Simulation summary

HSE06 (partly with r2SCAN force constants) + T-matrix and Boltzmann transport run on 3C-carborundum, Ag_Si center, neutral, 3 unpaired electrons, 1e20 defects/cm³, 300 K, relaxation-time approximation (remark: the same calculation in r2SCAN missed its lab check; leaves out scattering by the defect's spin or reorientation; may not be converged in the phonon mesh; from a small supercell, whose images affect the defect strongly) finished: phonon frequency (below which 50% of the heat is carried) = 2.8 THz, phonon mean free path (below which 50% of the heat is carried) = 340 nm